DFT results

compound, symmetry, method, wavenumber of the lowest-lying optical phonon at the Brillouin zone centre (negative if imaginary) [cm⁻¹]
zinc gallium telluride, "P-42m, no. 111", DFT-PBEsol, 52.19